formula	space group	theory	quadrupole coupling size (Ge) [MHz]	highest NQR line (Ge) [MHz]
copper gold germanide (CuAu6Ge)	I4/mmm	r2SCAN	4.72	0.787